DFT results

Cs2InPaO5 (Imma)
functional: DFT (r2SCAN)
net spin moment: 0.0 μB per atom